the elementary step cyclo[CH(O)CHCHCH<sub>2</sub>CHCH]* + O* -> cyclo[CH(O)CHCHCHCHCH]* + OH* on the Rh(100) surface was studied in rev-vdW-DF2, where its d(C–H) at the transition state for the bond being cleaved equals 1.33 Å, its H–O distance in the transition state, forming bond equals 1.21 Å, its imaginary frequency of the transition state (magnitude, rigid slab) equals 1196 cm⁻¹, its total net Bader charge of the adsorbed species in the TS geometry equals -1.10 e and its zero-point energy contribution to the forward activation barrier equals -0.12 eV.